DFT results

When V_Al–Ge_Al in sapphire (alumina) (charge +1, spin 3/2, about C3 symmetry, nucleus: Al with 6 O at 1.84 to 1.99 Å, 1.87 Å from the atom with the most spin, mean of 3 alike) is calculated with r²SCAN on HSE06 geometries (remark: a state with opposed spins is lower; the ground state is unsure), the ²⁷Al nuclear quadrupole coupling constant (NQCC) is -1.82 MHz and the Voronoi spin population of the atom is -0.005 electrons.